| Compound | Symmetry | Case | Functional | Result |
|---|---|---|---|---|
| CaAu₂SiS₄ | I222, #23 | - | DFT (LDA) | median energy of the optical transitions 5.095 eV |
| In6TeO12 | R-3 | - | DFT-PBEsol | median energy of the optical transitions 7.775 eV |
| wurtz-stannite Li₂CdGeO₄ | - | point defect Zn_Cd, 1/4 substitution | DFT-PBEsol | median energy of the optical transitions 9.026 eV |
| Mg₂GeO₄ | I4₁/amd, #141 | - | mBJ | median energy of the optical transitions 13.55 eV |
| CaF₂ | Fm3̄m, #225 | - | r2SCAN+rVV10 | median energy of the optical transitions 13.02 eV |
| YAgZrS4 | Imma | - | DFT-PBEsol | median energy of the optical transitions 3.530 eV; hole mass (harmonic mean over directions) 0.346 m_e |
| Mg3SnSSe3 | Cm | - | mBJ | median energy of the optical transitions 5.023 eV |
| CsSr₂BiO₅ | Immm, #71 | - | HSE12 | median energy of the optical transitions 9.977 eV |
| BaMoO₄ | C2/c, #15 | - | DFT-PBEsol | median energy of the optical transitions 7.677 eV |
| Li5CuO4 | C2/m | - | hybrid DFT (HSE06) | median energy of the optical transitions 6.607 eV |
| Cu₂ZnGa₂S₅ | Cm, #8 | - | hybrid DFT (HSE06) | median energy of the optical transitions 7.012 eV |
| SrGe₂O₅ | P1̄, #2 | - | DFT-PBEsol | median energy of the optical transitions 9.526 eV |
| Ga₄C₃ | C2/m, #12 | - | LAK | median energy of the optical transitions 5.530 eV |
| SiGe₃O₈ | P4̄, #81 | - | DFT (r2SCAN) | median energy of the optical transitions 11.76 eV; energy of mixing from SiO2 and GeO2 in the I-42d structure 9.253 meV/atom |
| MgAsSe3 | R-3 | - | CAM-B3LYP | median energy of the optical transitions 8.921 eV |
| ullmannite-type IrSbSe | - | - | HSEsol | median energy of the optical transitions 4.177 eV |